In<sub>2</sub>GaBP<sub>4</sub> (space group Pmm2) by HSE06 → alloy formation enthalpy from the Pmm2 parent compounds Ga<sub>3</sub>BP<sub>4</sub> and In<sub>3</sub>BP<sub>4</sub> 35.86 meV per atom